Simulation summary

MoH2(EtCp) adsorbed on Mo(110)
functional: rev-vdW-DF2
net charge of the adsorbed species by Bader analysis: -0.58 e
ΔΦ upon adsorption (1 adsorbate per 1.12 nm²): -0.68 eV
largest harmonic frequency of the adsorbed species: 3151 1/cm

CF on am-SiO2 with a surface OH concentration of 4.1×10¹⁴ cm⁻², coverage 0.69 per nm², intact
functional: r2SCAN+rVV10
remark: one small patch, and a learned potential made the glass; the surface is metastable, as it has a lower form; at best metastable, as a reacted form is lower in r2SCAN+rVV10
net charge of the adsorbed species by Bader partitioning: -0.06 e
adsorbate-induced shift of the vacuum level: 0.07 eV
unsigned net spin moment of the adsorbate by Hirshfeld population analysis: 0.89 μ_B